HSE06-D3(BJ)//r²SCAN+rVV10 run on α-cristobalite SiO2(101) with 4.9 NH2 per nm², etch step (*O)SiF3 + HF(g) + NH3(g) → *OH + NH3(g) + SiF4(g) (HF breaking the last Si-O back bond, with NH3 as the proton's relay; once the site has reacted with 2 HF), 1.63 nm² cell (remark: the surface is metastable, as it has a lower form) finished: calculated gap of the thin slab with its surface states (before the step) = 6.13 eV, highest occupied level of the slab (before the step, relative to vacuum) = -6.96 eV, lowest unoccupied level of the slab (before the step, relative to vacuum) = -0.83 eV, calculated gap of the thin slab with its surface states (after the step, with any gaseous product gone) = 5.86 eV, highest occupied level of the slab (after the step, with any gaseous product gone, relative to vacuum) = -6.64 eV, lowest unoccupied level of the slab (after the step, with any gaseous product gone, relative to vacuum) = -0.78 eV